Calculated properties

| compound | space group | system | functional | remark | result |
|---|---|---|---|---|---|
| Mg4Hf4Cu3AgAu4 | P-43m | on the lattice of Mg4Hf4Cu3AgZn4 | r2SCAN meta-GGA | doubtful | density of states within about 0.4 eV of the Fermi energy 0.412 states/eV per atom |
| Nb3V5Ni intermetallic | #44 | - | r2SCAN meta-GGA | - | ρ 7.491 g/cm^3; average distance from each atom to its closest neighbor 2.610 Å; unit cell dimension a 3.153 Å; cell length b 9.027 Å; unit-cell edge length c 9.224 Å; mean distance d_avg of the 14 nearest atoms from the Ni site 2.834 Å |
| Sc4TiCd5 intermetallic | #123 | - | HSE06 hybrid DFT | - | density of states within about 0.2 eV of the Fermi energy 0.532 states/eV per atom; spin polarisation in the vicinity of the Fermi level -4.52 %; largest on-site spin moment 1.181 Bohr magnetons |
| niobium chromium carbide (Nb3Cr5C4) | #99 | AFM, alternating (110) planes | optPBE-vdW | - | density of states within about 0.4 eV of the Fermi energy 0.590 states/eV per atom; largest on-site spin moment 1.597 Bohr magnetons |